Calculated properties

tetragonal FrInO2 in #122, uniaxial strain ε = -1% along [100] | DFT (PBEsol) | lowest optical phonon at the zone centre (negative if imaginary) 56.88 cm⁻¹ | mean electronic relative permittivity 4.208 | long-wavelength refractive index (mean over directions) 2.051